Calculated properties

At the DFT-HSE06 level, Ge3P4 [P-43m, no. 215] shows a calculated Eg (direct) of 0.81 eV.
At the DFT-HSE06 level, Zn2GaO2N [Cmc21, no. 36] shows a calculated Eg (direct) of 2.64 eV.